Computed values

AlCu₂Ta (1 1 0) (#99), t_film = 9.9 Å
functional: WC
remark: doubtful: it includes the strain energy of another functional's geometry
E_surf: 2.32 J m-2

CrW₂V₅ (1 0 0) (#139), t_film = 4.2 Å
functional: MACE-MPA-0 (machine-learned potential)
E_surf: 2.54 J m-2